First-principles data

Calculations on orthorhombic Co₂IrO₄ in Pbca, orthorhombic with r²SCAN+U yield a magnetic moment of 0.00 μB/atom.
Calculations on monoclinic Ti₂O₃ in C2, monoclinic with r²SCAN+U yield a magnetic moment of 0.00 μB/atom.
Calculations on cubic BaCl2 in Fm-3m with diffusion Monte Carlo on cohesion (with LDA's fixed nodes, against r²SCAN+rVV10) yield a DMC correction to the cohesive energy of -0.09 eV/atom.
With r²SCAN+U, we obtain for CsCo2O4 in I-4 a volumetric mass density of 3.83 g/cm^3 and a decomposition energy (negative if stable) of 140 meV atom⁻¹.